DFT results

We ran DFT (PBEsol) on IrAl₃(0001) (P6₃/mmc) (t_film = 15.5 Å) and found that its density of states within about 0.2 eV of the Fermi level is 0.495 states/eV per atom.
When La₂Cr₂CSi₂ (I4/mmm) is calculated with r2SCAN meta-GGA, the density of states within about 0.4 eV of the Fermi level is 0.735 states/eV per atom.
We ran r2SCAN0 on Ra2TeH2 (I4/mmm) and found that its calculated band gap is 3.48 eV.
We ran DFT-LDA on a neutral potassium monovacancy in K₂CdN₁₂ (C2/m) (relative to the pure elements, supercell of 45 atoms) (remark: doubtful: it includes the strain energy of another functional's geometry) and found that its formation energy is 4.80 eV.
When Ag₄MnCoAl₂S₈ (C2) is calculated with HSE06 hybrid DFT, the calculated band gap is 0.00 eV.
When Y₄ScCu₅ (P4/mmm) is calculated with MACE-MPA-0 (machine-learned potential), the shear modulus (Hill average) is 37.00 GPa, the Young's modulus (Hill average) is 95.00 GPa, the elastic constant C11 is 107.1 GPa, the elastic constant C12 is 53.46 GPa, the elastic constant C13 is 52.11 GPa and the elastic constant C33 is 132.4 GPa.
We ran r2SCAN+rVV10 on an indium-for-gallium substitution (4-fold site) in Ba₂CuGa₃Ge₄ (C222) (1 of 9 replaced) and found that its substitution energy is 0.20 eV.
We ran HSE06 hybrid DFT on a hydrogen-for-oxygen substitution (next to 1 Ti) in K2NiF4-type strontium orthotitanate (1 of 20 replaced) (remark: doubtful) and found that its net spin moment of the cell is 0.500 μB and its largest spin moment on one atom is 0.103 μB.